Calculations on In2GaAlP4 [Pm] (-2% uniaxial strain along [010]) with DFT-PBEsol yield an atomic volume of 23 Å³/atom.
Calculations on Ba$_2$LiSbO [P4/mmm, No. 123] with DFT (r2SCAN) yield an atomic volume of 27 Å³/atom.
With MACE-MPA-0 (machine-learned potential), we obtain for SrBO$_3$ [P1, No. 1] an atomic volume of 14 Å³/atom.
Calculations on ordered Zn$_{0.25}$Hg$_{0.75}$Se$_{0.5}$Te$_{0.5}$ [Cmm2, No. 35] with hybrid DFT (HSE06) yield an atomic volume of 31 Å³/atom.